formula & system & functional & remark & result \\
\hline
clean (0001) facet of Ru & HfI4 adsorbed on a full inhibitor layer of trimethoxy(propyl)silane (bound by Si(nPr)(OMe)3 → SiC6H15O3* + ½ H2; 1.9 per nm²), 1.57 nm² cell, gas at 10 Pa & transition-state theory on r2SCAN+rVV10 & not checked against measurements; with estimated vibrations & common logarithm of the fraction of sites occupied by the intact molecule at equilibrium at 250 °C, disregarding reactions -8.4 \\
clean (110) facet of W & tricarbonyl(trimethylenemethane)ruthenium adsorbed on a full inhibitor layer of butanethiol (bound by BuSH → C4H9* + S* + ½ H2; 2.7 per nm²), less one molecule per cell,, 1.48 nm² cell, gas at 10 Pa & transition-state theory on optB88-vdW//r2SCAN+rVV10 & not checked against measurements; the inhibitors move aside, over an unknown barrier; with estimated vibrations & common logarithm of the fraction of sites occupied by the intact molecule at equilibrium at 250 °C, disregarding reactions 0.0 \\
clean (111) facet of Cu & RuO4 adsorbed on a full inhibitor layer of ethanethiol (bound by EtSH → C2H5S* + ½ H2; 6.1 per nm²), less one molecule per cell,, 1.48 nm² cell, gas at 10 Pa & transition-state theory on optB88-vdW//r2SCAN+rVV10 & not checked against measurements; the inhibitors move aside, over an unknown barrier; with estimated vibrations & common logarithm of the fraction of sites occupied by the intact molecule at equilibrium at 250 °C, disregarding reactions 0.0 \\
bare TiN(100) & MoOF4 adsorbed on a full inhibitor layer of aniline (bound by aniline → C6H6N* + ½ H2; 4.5 per nm²), less one molecule per cell,, 1.78 nm² cell, gas at 10 Pa & transition-state theory on rev-vdW-DF2//r2SCAN+rVV10 & not checked against measurements; with estimated vibrations & common logarithm of the fraction of sites occupied by the intact molecule at equilibrium at 400 °C, disregarding reactions 0.0 \\
a-Si$_3$N$_4$ with 4.3 NH$_2$/nm² and 4.3 NH/nm² & MoOF4 adsorbed on a full inhibitor layer of acetic acid (bound by AcOH + NH2* → C2H3O2* + NH3; 4.3 per nm²), 1.16 nm² cell, gas at 10 Pa & transition-state theory on rev-vdW-DF2//r2SCAN+rVV10 & not checked against measurements; one patch of a glass that a learned potential made; the slab has a lower form; with estimated vibrations & common logarithm of the fraction of sites occupied by the intact molecule at equilibrium at 400 °C, disregarding reactions -4.5 \\
clean (110) facet of Mo & tricarbonyl(trimethylenemethane)ruthenium adsorbed on a full inhibitor layer of butylphosphonic acid (bound by BuPO3H2 → PC4H10O3* + ½ H2; 5.9 per nm²), 1.54 nm² cell, gas at 10 Pa & transition-state theory on optB88-vdW//r2SCAN+rVV10 & not checked against measurements; with estimated vibrations & common logarithm of the fraction of sites occupied by the intact molecule at equilibrium at 250 °C, disregarding reactions -10.2 \\
amorphous SiO2 with 4.1 OH per nm² & tricarbonyl(2,3-dimethylbutadiene)ruthenium adsorbed on a full inhibitor layer of trimethoxy(propyl)silane (bound by Si(nPr)(OMe)3 + H* → SiC5H13O2* + CH4O; 2.8 per nm²), 1.45 nm² cell, gas at 10 Pa & transition-state theory on rev-vdW-DF2//r2SCAN+rVV10 & not checked against measurements; one patch of a glass that a learned potential made; the slab has a lower form; with estimated vibrations & common logarithm of the fraction of sites occupied by the intact molecule at equilibrium at 250 °C, disregarding reactions -10.1 \\
a-Al$_2$O$_3$ with a surface OH coverage of 7.2 per nm² & WCl5 adsorbed on a full inhibitor layer of (dimethylamino)trimethylsilane (bound by SiMe3(NMe2) + H* → SiC3H9* + C2H7N; 2.7 per nm²), less one molecule per cell,, 1.11 nm² cell, gas at 10 Pa & transition-state theory on optB88-vdW//r2SCAN+rVV10 & not checked against measurements; one patch of a glass that a learned potential made; the slab has a lower form; with estimated vibrations & common logarithm of the fraction of sites occupied by the intact molecule at equilibrium at 400 °C, disregarding reactions -2.7 \\